Calculated properties

GGA-PBEsol run on Zn2SSe (P6_3mc) finished: lowest zone-centre optic mode frequency (negative when imaginary) = 44.07 cm^-1
PET-MAD-S 1.6 (machine-learned potential) run on TaAs (P-6m2) finished: lowest zone-centre optic mode frequency (negative when imaginary) = 236.6 cm^-1
GGA-PBEsol run on Ge3Si (C2/m), -2% biaxial strain in the (001) plane finished: lowest zone-centre optic mode frequency (negative when imaginary) = 38.10 cm^-1
rigid-ion Morse (force field) run on GeSiO4 (Cmmm), +2% uniaxial strain along [001], other dimensions held finished: lowest zone-centre optic mode frequency (negative when imaginary) = 113.2 cm^-1
CHGNet 0.3.0 (machine-learned potential) run on Ge2STe (P4/mmm) finished: lowest zone-centre optic mode frequency (negative when imaginary) = -237.5 cm^-1
GGA-PBEsol run on Na2Mg3P2S (P4/mmm), ε_biax = -2.4% in the (001) plane finished: lowest zone-centre optic mode frequency (negative when imaginary) = 91.87 cm^-1
GGA-PBEsol run on Cu2AgSb (F-43m) finished: lowest zone-centre optic mode frequency (negative when imaginary) = 62.51 cm^-1
Tersoff (force field) run on Ge9Si (I-4m2), shear strain of +1.5% between the [100] and [001] directions finished: lowest zone-centre optic mode frequency (negative when imaginary) = 81.41 cm^-1
MACE-MPA-0 (machine-learned potential) run on PdCo2 (P-3m1), ε_biax = -1% in the (0001) plane finished: lowest zone-centre optic mode frequency (negative when imaginary) = 99.06 cm^-1
GGA-PBEsol run on PbSnGe2 (Pmm2) finished: lowest zone-centre optic mode frequency (negative when imaginary) = 26.64 cm^-1
GGA-PBEsol run on Mo2InCsO8 (P-3m1) finished: lowest zone-centre optic mode frequency (negative when imaginary) = 18.46 cm^-1, relative permittivity εr (electronic contribution, averaged over directions) = 2.973, static refractive index n(0) averaged over directions = 1.724, linear birefringence (e-ray index minus o-ray index) = -0.062
GGA-PBEsol run on InAlO3 (Pm-3m), on the lattice of LaAlO3 finished: lowest zone-centre optic mode frequency (negative when imaginary) = -308.6 cm^-1
PET-MAD-S 1.6 (machine-learned potential) run on CdZnTe2 (P3m1) finished: lowest zone-centre optic mode frequency (negative when imaginary) = 32.12 cm^-1
PET-OMAD-S+D3(BJ) (machine-learned potential) run on HfSSe (P3m1), +1.5% uniaxial strain parallel to [1-100] finished: lowest zone-centre optic mode frequency (negative when imaginary) = 113.1 cm^-1
GGA-PBE run on LiAlSe2 (lithium aluminum diselenide) (R3m) finished: lowest zone-centre optic mode frequency (negative when imaginary) = 58.08 cm^-1
PET-OMat-S (machine-learned potential) run on SnNiCuAu (Pmm2) finished: lowest zone-centre optic mode frequency (negative when imaginary) = 47.46 cm^-1
GGA-PBE run on rutile GeO2 (P42/mnm) finished: lowest zone-centre optic mode frequency (negative when imaginary) = 151.2 cm^-1
PET-MAD-S 1.6 (machine-learned potential) run on MoHfCN (P3m1) finished: lowest zone-centre optic mode frequency (negative when imaginary) = 139.2 cm^-1
GFN1-xTB (tight binding) run on Al2PAs (Cm) finished: lowest zone-centre optic mode frequency (negative when imaginary) = 57.68 cm^-1
GGA-PBE run on Mg2HgCdSe4 (Pmm2), shear strain of +4.5% between the [010] and [100] directions finished: lowest zone-centre optic mode frequency (negative when imaginary) = 28.21 cm^-1
MACE-MPA-0 (machine-learned potential) run on villiaumite (sodium fluoride), -2% uniaxial strain parallel to [110] finished: lowest zone-centre optic mode frequency (negative when imaginary) = 196.2 cm^-1
GGA-PBEsol run on Zn2HgSeTe2 (P3m1), (10-10) plane strained biaxially by +4.5%, remaining dimensions unchanged finished: lowest zone-centre optic mode frequency (negative when imaginary) = 30.09 cm^-1
PET-OMat-S (machine-learned potential) run on tetragonal lead titanium oxide (P4mm), under uniaxial strain of +1.6% in the [001] direction, other dimensions fixed finished: lowest zone-centre optic mode frequency (negative when imaginary) = 92.24 cm^-1
PET-OMAD-S (machine-learned potential) run on ZrHfN2 (P-6m2) finished: lowest zone-centre optic mode frequency (negative when imaginary) = 151.1 cm^-1
PET-OMat-S (machine-learned potential) run on V2NbMoO8 (Cmmm) (remark: doubtful: it relaxed to a cell whose proportions differ from the given one's by over 8%) finished: lowest zone-centre optic mode frequency (negative when imaginary) = -688.9 cm^-1
GGA-PBE run on LiOsGe2O6 (Fm-3m) finished: lowest zone-centre optic mode frequency (negative when imaginary) = -252.9 cm^-1
rigid-ion Morse (force field) run on GeSnO4 (Cmmm), under uniaxial strain of +3% in the [010] direction, other dimensions fixed finished: lowest zone-centre optic mode frequency (negative when imaginary) = 145.3 cm^-1
GGA-PBEsol run on SnSi3O8 (Immm) finished: lowest zone-centre optic mode frequency (negative when imaginary) = 120.4 cm^-1, relative permittivity εr (electronic contribution, averaged over directions) = 3.732, static refractive index n(0) averaged over directions = 1.932
RPBE run on BaSi2 (barium silicide) (P6/mmm), at 1.5 GPa finished: lowest zone-centre optic mode frequency (negative when imaginary) = -47.59 cm^-1
r²SCAN run on Ga5AlP6 (C222), -2.4% biaxial strain in the (001) plane finished: lowest zone-centre optic mode frequency (negative when imaginary) = 101.6 cm^-1, relative permittivity εr (electronic contribution, averaged over directions) = 8.944, static refractive index n(0) averaged over directions = 2.991
r²SCAN run on tetragonal lanthanum carbide, +1.6% uniaxial strain parallel to [001] finished: lowest zone-centre optic mode frequency (negative when imaginary) = 288.8 cm^-1
LDA run on CaMg2Bi2 (P-3m1), +1.5% uniaxial strain along [0001] finished: lowest zone-centre optic mode frequency (negative when imaginary) = 60.55 cm^-1